Simulation summary

[PBEsol] AlGaAs2 (P3m1), neutral As vacancy (V_As) (site 1 of 6), calculated in a cell of 48 atoms (remark: doubtful: the moment doesn't fit the electron count, so bands are partly filled on this k-mesh): net spin magnetisation per cell = 0.778 Bohr magnetons, maximum site-projected spin moment = 0.048 Bohr magnetons
[revTPSS] GaAlO3 (R-3), Pb substituting for Al, 1 in 8: net spin magnetisation per cell = 0.926 Bohr magnetons, maximum site-projected spin moment = 0.249 Bohr magnetons
[r2SCAN+D3(BJ)] Nb2YLaO8 (C2), Nb-site Mo (Mo_Nb) (site 2 of 2), 1-in-4 replacement: net spin magnetisation per cell = 1 Bohr magnetons, maximum site-projected spin moment = 0.451 Bohr magnetons
[PBE] Zn2Mg2S3Se (P3m1), S-site Sb (Sb_S) (next to 1 Mg and 3 Zn), ε_biaxial = +1.6%, strain plane (0001) in the ordered-cell basis, Sb doping level 8.33% (remark: doubtful: the moment doesn't fit the electron count, so bands are partly filled on this k-mesh): net spin magnetisation per cell = 0.556 Bohr magnetons, maximum site-projected spin moment = 0.123 Bohr magnetons
[PBE] zinc metagermanate ilmenite, neutral F interstitial (F_i), calculated in a cell of 40 atoms: net spin magnetisation per cell = 1 Bohr magnetons, maximum site-projected spin moment = 0.254 Bohr magnetons
[WC] H4CoO2Cl2 (C2/m), Cl-site Te (Te_Cl), Te doping level: 12.5%: net spin magnetisation per cell = 11 Bohr magnetons, maximum site-projected spin moment = 2.469 Bohr magnetons
[r²SCAN] Cs2PdI6 (Fm-3m), neutral Cs vacancy, 36-atom cell (remark: doubtful: the moment doesn't fit the electron count, so bands are partly filled on this k-mesh): net spin magnetisation per cell = 1.669 Bohr magnetons, maximum site-projected spin moment = 0.049 Bohr magnetons
[PBE] L21 AlFe2Nb, Nb-site W (W_Nb), 1-in-8 replacement (remark: doubtful): net spin magnetisation per cell = 0.442 Bohr magnetons, maximum site-projected spin moment = 0.047 Bohr magnetons
[HSE06] indium antimonide (Cmc21), In-site Ti (Ti_In), 6.25% Ti doping, +3.6% biaxial strain in the (11-20) plane: net spin magnetisation per cell = 1 Bohr magnetons, maximum site-projected spin moment = 0.535 Bohr magnetons
[r²SCAN] Ge3Si (P-1), Si-site Mn (Mn_Si), 1-in-8 replacement: net spin magnetisation per cell = 3.001 Bohr magnetons, maximum site-projected spin moment = 3.633 Bohr magnetons
[PBE] Ti2GaCuO6 (R3), Ga-site Sn (Sn_Ga), 1-in-4 replacement: net spin magnetisation per cell = 0.997 Bohr magnetons, maximum site-projected spin moment = 0.191 Bohr magnetons
[LDA] ZnCaF4 (C2/c), neutral Cu interstitial (Cu_i), calculated in a cell of 24 atoms (remark: doubtful): net spin magnetisation per cell = 0.000 Bohr magnetons, maximum site-projected spin moment = 0.000 Bohr magnetons